First-principles data

Nb in Fddd, -0.75% biaxial strain in the (010) plane
functional: PBEsol+DMFT
maximum PM-phase persistent d-shell moment: 0.076 Bohr magnetons
largest unscreened (instantaneous) d-shell local moment: 1.733 Bohr magnetons
QP mass enhancement: 1.110

YAcNa2Te3S in Pm
functional: r²SCAN
average bond length from S to its 6 closest atoms: 3.235 Å
average bond length from Te to its 6 closest atoms: 3.214 Å